Computed values

compound  symmetry  case  method  result
tetragonal TlCuTiN2  P-4m2  -  PET-MAD-S 1.6 (machine-learned potential)  volume per atom 16 Å^3/atom
rhombohedral ordered Sn0.8Ge0.2Se0.2Te0.8  R3m  pressurized to 4.5 GPa  DFT (PBE)  volume change -9.885 %
beta-Si3N4  P6_3/m  pressurized to 6 GPa  DFT (PBEsol)  volume change -2.338 %
Pb2SSe  P3m1  -  DFT (LDA)  me* 0.23 m_0